First-principles data

* PuPt4Ag [F-43m, No. 216]: r2SCAN net moment 0.00 μB per atom
* Li3Ti3VO8 [C2/m]: r²SCAN+U net moment 0.00 μB per atom
* Ag3UBr2F6 [C2/m]: r²SCAN+U net moment 0.08 μB per atom
* Ti4CBi2 [Pbam, No. 55]: r2SCAN net moment 0.11 μB per atom
* ScHfCu [C2/m]: r2SCAN net moment 0.24 μB per atom
* Cs3CdPu2S6 [C2/m, No. 12]: r²SCAN+rVV10 net moment 0.75 μB per atom
* YbCoO3 [Pnma, No. 62]: r²SCAN+U net moment 0.20 μB per atom
* La2CoC [Pmmn, No. 59]: r2SCAN net moment 0.00 μB per atom
* Mg2MoPt9 [P4/mmm, No. 123]: r2SCAN net moment 0.03 μB per atom
* NaIn2WF8 [C2/m, No. 12]: r²SCAN+U net moment 0.00 μB per atom
* EuCd2I6 [R-3m, No. 166]: r²SCAN+rVV10 net moment 0.78 μB per atom
* Y4Ga3 [R-3]: r2SCAN net moment 0.00 μB per atom